Computed values

With GGA-PBEsol, we obtain for the (100) surface of Ba2Pd (I41/amd) a work function of 2.4 eV.
With r2SCAN+rVV10, we obtain for Sr$_2$HfTaO$_6$(110) (P2$_1$/c) a work function of 2.9 eV.